First-principles data

ordered SnS0.5Se0.5 [Pmc2_1, #26], two-dimensional (2D) nanosheet, 3-layer / rev-vdW-DF2 (remark: doubtful) / ionization energy: 4.62 eV
Ti6CO2 [P-31m, #162], neutral missing O atom, 27-atom supercell / PBEsol+DMFT / maximum dynamically screened moment of a d shell in the paramagnetic state: 0.140 Bohr magnetons / maximum instantaneous local moment of a d shell: 1.617 Bohr magnetons